## (1 1 0) Heusler TaCo2Al surface, 4.2 Å thick film
PBEsol+SOC results
density of electronic states g(E) within roughly 0.2 eV on either side of the Fermi level: 1.131 states/eV per atom
largest local magnetic moment (spin contribution): 0.000 Bohr magnetons

## titanium disilicide (space group #153), Ga replacing Ti (Ga(Ti)), 1 of 9 replaced
DFT-r2SCAN results
ΔE_sub: 3.6 eV

## bismuth indium selenide BiIn3Se6 (space group #11)
rVV10 results
calculated widest band gap in the vicinity of the Fermi level: 0.720 eV
calculated occupied-unoccupied gap: 0.720 eV

## Cs2NbSeCl5 (space group I4mm), (100) surface, 3.6 Å film
DFT (LDA) results
electron affinity (EA): 4.5 eV

## Ta2W2C3Si (space group C2/m)
DFT-PBEsol results
volume per atom: 12 Å3/atom

## Sc2MnFeCGe2 (space group #8)
DFT-HSE06 results
remark: doubtful: it includes the strain energy of another functional's geometry
formation energy per atom: -0.3 eV/atom

## intermetallic Mg14YSn (space group #187), neutral Mg vacancy (V(Mg)) (next to 10 Mg and 2 Sn), 32 atoms/cell
TPSS results
density of electronic states g(E) within roughly 0.4 eV on either side of the Fermi level: 0.528 states/eV per atom

## lithium lanthanum tantalum oxide LiLa2TaO6 (space group #148), (11-20)-oriented surface, 8.5 Å thick film
DFT-PBEsol results
remark: doubtful: the cells may differ in a second way, such as a distortion that only some of them made, so their differences needn't come from the stated change
electron affinity (EA): 2.6 eV

## intermetallic Ca2RuZn3 (space group #166), neutral Ca antisite on the Ru site (Ca(Ru)), 24-atom supercell, referenced to the pure elements
DFT-r2SCAN results
E_f: 2.0 eV

## Au3InSbBi (space group #11)
DFT (LDA) results
density of electronic states g(E) within roughly 0.4 eV on either side of the Fermi level: 0.428 states/eV per atom

## barium copper antimonide BaCu2Sb2 (space group #129), (1 0 0)-oriented surface, 6.9 Å thick film
DFT-PBEsol results
E_surf: 0.7 J/m2

## potassium barium bismuth oxide KBa2BiO5 (space group #71), (0 1 0)-oriented surface, 12.9 Å thick film
HISS+SOC results
calculated Eg: 3.1 eV

## lanthanum gallium antimonide La4GaSb (space group #15), (1 0 0)-oriented surface, 12.3 Å thick film
DFT-HSE06 results
calculated Eg: 0.0 eV

## intermetallic Zr3In4 (space group #127)
PET-MAD-S 1.6 (machine-learned potential) results
bulk modulus B0: 82 GPa

## ikunolite (Bi4S3), neutral Bi vacancy (V(Bi)) (6-fold site), 28-atom host supercell, Bi-rich regime
PET-MAD-S 1.6 (machine-learned potential) results
remark: doubtful: it includes the strain energy of another functional's geometry
E_f: 0.6 eV

## La2Mn2CGe2 (space group #12)
DFT-PBEsol results
lowest optical phonon frequency at Γ (imaginary shown as negative): 94.47 cm⁻¹

## ZrIBr2 (space group #38), neutral Br vacancy (V(Br)) (site 3 of 3), 32-atom supercell, referenced to the pure elements
r2SCAN+D3(BJ) results
E_f: 4.1 eV

## TaRuRhGe, (100) film, about 8 Å thick, with Pt for the outermost Rh
DFT-HSE06 results
density of electronic states g(E) within roughly 0.2 eV on either side of the Fermi level: 0.407 states/eV per atom

## intermetallic Ti2Cu3Al (space group #194)
MACE-MPA-0 (machine-learned potential) results
formation energy per atom: -0.2 eV/atom

## BaLaNO (space group Pca21), (100) surface, 11.1 Å film
optB88-vdW results
remark: doubtful: it includes the strain energy of another functional's geometry
E_surf: 0.9 J/m2

## intermetallic Ti4In3 (space group #176)
PET-OMat-S (machine-learned potential) results
bulk modulus B0: 90 GPa

## Bi4Se3SCl4 (space group Pm)
r2SCAN+D4 results
formation energy per atom: -0.8 eV/atom

## Sc2NbPt9 (space group P4/mmm), Ir substituting for Pt (site 2 of 4), 1 in 18
DFT-PBEsol results
density of electronic states g(E) within roughly 0.4 eV on either side of the Fermi level: 0.443 states/eV per atom

## PtNi5Al6 (space group Cmmm), neutral C interstitial, 36-atom cell, from the pure elements
DFT-HSE06 results
remark: doubtful: it includes the strain energy of another functional's geometry
E_f: 2.8 eV